First-principles data

An N atom (bonded to 2 C and Ti, and to Si of the surface; one of 3 alike) of intact adsorbed Ti(NMe2)4 on CoSi2(111) (bare, Si-Co-Si termination) (0.91 nm⁻² coverage) was studied in RPBE ΔSCF on r2SCAN+rVV10 geometries (remark: not checked against measurements), where its core-level N 1s binding-energy shift (relative to N bonded to 2 C and Ti in gaseous Ti(NMe2)4, after adding the adsorbate-free surface's work function) equals 1.20 eV.
Within a mean-field microkinetic model on r2SCAN+rVV10//rev-vdW-DF2 (worse than guessing on published processes), thermally driven atomic layer deposition of RhSi on RhSi(011) (MnP prototype, b < a < c, Si termination) with a three-pulse Rh(CH2CHCH2)3–SiH4–H2 cycle (doses: 10 Pa for 2 s then 100 Pa for 10 s then 100 Pa for 10 s, with 5 s purges) (remark: this model missed its lab check; depends on steps whose barriers are unknown; growth from the precursor alone may be false; the precursor already loosens a ligand as it lands; the model has no sink for the precursor's carbon, so any that stays limits growth; self-limited growth, with solid SiC favoured) is found to have a net Rh growth per cycle (100 °C) of 0.55 atoms/nm² and a net Si growth per cycle (100 °C) of 0.73 atoms/nm².
Within ωB97M-V/C-PCM//B3LYP-D4, the aqueous cleavage of the Si-F bond of Si(OH)3-F by acid hydrolysis with H3O⁺ (3 further explicit waters, etchant at 1 mol/L, associative path) (remark: this method missed its lab check; the change with temperature is unreliable; probably too high, as the hydronium must stay beside the bond) is found to have a log10 of the Eyring rate per bond in s⁻¹ (80 °C, 1 mol/L of etchant) of -4.1 and a log10 of the Eyring rate per bond in s⁻¹ (160 °C, 1 mol/L of etchant) of -2.8.
SiCl surface species on a NbSi2(10-12) slab with silicon termination was studied in rev-vdW-DF2, where its shortest bond from adsorbate Si to surface Si equals 2.40 Å, its shortest bond from adsorbate Si to surface Nb equals 2.66 Å and its Si-Cl bond length within the adsorbate equals 2.08 Å.
a 180° wall with an (100) wall plane in the polar o-phase (Pca2_1) of HfO2 (no reversal of the tetragonal pattern, polar layers displaced by half a cell, a strained -3% and b strained 0% in the plane normal to the polar axis) was studied in r²SCAN (remark: not checked against measurements), where its wall energy equals 517.3 mJ/m², its barrier for the whole wall to move one step (with oxygen staying in its cation tetrahedron) equals 4.2 mJ/m² and its change in polarization across the wall (with oxygen staying in its cation tetrahedron) equals 113.8 μC/cm².
Within r2SCAN on r2SCAN+rVV10 geometries, one H2 molecule in hydrogenated amorphous silicon nitride (SiN:H) with 20% H (modelled as Si44N62H26) (at one cell's bottleneck, in a ring of 8 Si and 8 N atoms, centred 1.86 Å from the nearest atom of the undisturbed glass, closest contact H to N 1.91 Å) (remark: not checked against measurements; the glass is a bond-switching model) is found to have a barrier to permeation (highest point of the easiest path through the glass, relative to the free gas) of 1.02 eV and a barrier to diffusion (highest point of the easiest path through the glass, relative to the lowest site) of 0.90 eV.
Within r2SCAN-D4//ωB97X-D3(BJ), the gas-phase dissociative ionization e⁻ + Me2S → SMe + CH3⁺ + 2 e⁻ (parent molecule: dimethyl sulfide) (remark: not checked against measurements) is found to have a thermochemical threshold energy at 0 K of 13.00 eV.
Within rev-vdW-DF2//r2SCAN+rVV10, an inhibitor layer of 1,2,4-triazole (bound by triazole + OH* → C2H2N3* + H2O) on amorphous Al2O3 surface with an OH density of 7.2 nm⁻² (1.11 nm² of surface per supercell) (remark: r2SCAN+rVV10 missed its lab check on layers' densities and losses; another form might fill its gaps; one patch of a glass that a learned potential made; sensitive to the site; some protons have moved; the slab has a lower form) is found to have a saturation coverage (until sites run out or further molecules gain over 0.6 eV less than the first) of 2.7 molecules per nm².
gaseous SnH2(NHMe2)⁻ (doublet, in loosely held pieces, anion of: (dimethylamine)dihydridotin) was studied in ωB97X-D3(BJ), where its Hirshfeld charge on the Sn atom equals -0.50 e and its Hirshfeld spin population on the Sn atom equals 0.93.
Within rev-vdW-DF2//r2SCAN+rVV10, the reaction Hf(MeCp)2Me2 → C14H19Hf* + H* (by C-H scission; Hf(MeCp)2Me2 = dimethylbis(methylcyclopentadienyl)hafnium) at a full inhibitor layer of aniline (bound by aniline → C6H6N* + ½ H2; 2.0 per nm²) on bare tungsten(110) (1.48 nm² of surface per supercell) (remark: not checked against measurements; an unconfirmed saddle) is found to have a transition-state energy (relative to the separated reactants) of 0.05 eV, an activation barrier (from the adsorbed state) of 0.98 eV and a shift of the transition-state energy by the inhibitor (inhibited less uninhibited surface, each at its best site) of 2.11 eV.
Within r2SCAN+rVV10, the reaction BH3(g) → BH2* + H* (dissociative adsorption) at the two atoms of one dimer (bare Si and bare Si) on clean Si(001)-(2×1) with a single subsurface Ga dopant atom just under the site (slab model with a 2.36 nm² lateral cell) (remark: not checked against measurements) is found to have an adsorption energy before reaction (negative if bound) of -2.20 eV and a reaction energy (from the separated reactants to the product) of -2.11 eV.
Si-C bond breaking in the Si(OH)F2-CH2SiH3 model cluster for SiC or SiCO (etchant: HF, solvent: water) (3 additional explicit water molecules, 1 M etchant, associative mechanism) was studied in r2SCAN-D4/SMD//B3LYP-D4 (remark: this method missed its lab check), where its Gibbs energy of the reactant complex relative to the separated reactants (25 °C) equals 16.3 kJ/mol, its Gibbs energy of the first transition state relative to the separated reactants (Si-F forms and 2 H transfers, 25 °C) equals 45.0 kJ/mol, its Gibbs energy of the intermediate relative to the separated reactants (adduct, 25 °C) equals 19.7 kJ/mol, its Gibbs energy of the second transition state relative to the separated reactants (Si-C breaks and H transfer, 25 °C) equals 131.0 kJ/mol and its Gibbs energy of the product complex relative to the separated reactants (25 °C) equals -62.7 kJ/mol.